| formula | symmetry | case | method | result | experiment |
|---|---|---|---|---|---|
| Rb7Al3O8 | #119 | - | r2SCAN | density 3.51 g/cm³; energy above competing phases 311 meV/atom; cohesive energy 4.10 eV/atom | - |
| FeRuP | #62 | - | r2SCAN | density 8.82 g/cm³; energy above competing phases 33 meV/atom; cohesive energy 5.18 eV/atom; states at Fermi level 0.51 per eV per atom | - |
| cubic perovskite RbCaH3 | - | - | r2SCAN | density 2.32 g/cm³; energy above competing phases 9 meV/atom; cohesive energy 2.46 eV/atom | - |
| NaLaRuSi | #129 | - | r2SCAN+rVV10 | density 4.77 g/cm³; energy above competing phases 34 meV/atom; cohesive energy 4.81 eV/atom; states at Fermi level 0.63 per eV per atom | - |
| ε-TaN | #189 | - | r2SCAN+rVV10 | density 14.34 g/cm³; energy above competing phases -112 meV/atom; cohesive energy 8.00 eV/atom; states at Fermi level 0.08 per eV per atom | density 14.1 g/cm³ (hexagonal, directly measured, not X-ray density), cohesive energy 7.8 eV per atom (hexagonal, atomization enthalpy at 298 K, thermochemical cycle) |
| LiCu2P2 | #139 | - | r2SCAN+rVV10 | density 4.65 g/cm³; energy above competing phases -25 meV/atom; cohesive energy 3.77 eV/atom; states at Fermi level 0.18 per eV per atom | - |
| Li3MgTcO6 | #5 | - | r2SCAN+rVV10 | density 3.90 g/cm³; energy above competing phases 91 meV/atom; cohesive energy 4.82 eV/atom | - |
| SrYGa2 | #59 | - | PBE | density 4.75 g/cm³; energy above competing phases 35 meV/atom; cohesive energy 3.27 eV/atom; states at Fermi level 0.70 per eV per atom | - |
| CsCl-type ScZn | - | - | PBE | density 4.87 g/cm³; energy above competing phases -71 meV/atom; cohesive energy 2.99 eV/atom; states at Fermi level 0.99 per eV per atom | - |
| LaSb2O4Cl | #123 | - | LDA | density 6.34 g/cm³ | - |
| GdZnPO | #166 | - | r2SCAN+rVV10 | density 6.72 g/cm³; energy above competing phases -77 meV/atom; cohesive energy 5.17 eV/atom | - |
| Tl2MgF4 | I4/mmm | - | r2SCAN+rVV10 | density 7.60 g/cm³; energy above competing phases -4 meV/atom; cohesive energy 4.20 eV/atom | - |
| La2Th5Si12 | P6/mmm | - | r2SCAN+rVV10 | density 7.10 g/cm³; cohesive energy 5.78 eV/atom; states at Fermi level 0.61 per eV per atom | - |
| ZrVP | #62 | - | r2SCAN | density 6.27 g/cm³; energy above competing phases -120 meV/atom; cohesive energy 5.80 eV/atom; states at Fermi level 0.44 per eV per atom | - |
| Lu2Co2Ga10H | #107 | without spin polarization | r2SCAN | density 8.32 g/cm³; cohesive energy 3.59 eV/atom; states at Fermi level 0.255 per eV per atom | - |
| GdGaAl | #187 | - | r2SCAN | density 6.45 g/cm³; energy above competing phases 28 meV/atom; cohesive energy 4.11 eV/atom; states at Fermi level 0.41 per eV per atom | - |
| CuZrGeTe3 | #160 | - | r2SCAN+rVV10 | density 6.47 g/cm³; cohesive energy 4.00 eV/atom; states at Fermi level 0.311 per eV per atom | - |
| Zr2SiP3 | #115 | - | LDA | density 5.23 g/cm³; states at Fermi level 0.24 per eV per atom | - |
| Ca(PF6)Cl | #2 | - | r2SCAN | density 2.74 g/cm³; energy above competing phases -4 meV/atom; cohesive energy 4.38 eV/atom | - |
| ZrAsTe | #71 | - | r2SCAN+rVV10 | density 7.15 g/cm³; energy above competing phases -11 meV/atom; cohesive energy 4.88 eV/atom; states at Fermi level 0.09 per eV per atom | - |
| Ca2IrBe | #164 | - | r2SCAN | density 5.19 g/cm³; cohesive energy 4.10 eV/atom; states at Fermi level 0.55 per eV per atom | - |
| Cr2MnRu3Ge2 | #115 | - | PBEsol | density 9.97 g/cm³; states at Fermi level 0.72 per eV per atom | - |
| Pd4Pb5 | #166 | - | r2SCAN | density 11.47 g/cm³; energy above competing phases 86 meV/atom; cohesive energy 3.57 eV/atom; states at Fermi level 0.43 per eV per atom | - |
| B2AsP | #122 | - | r2SCAN+rVV10 | density 4.21 g/cm³; energy above competing phases 9 meV/atom; cohesive energy 5.11 eV/atom | - |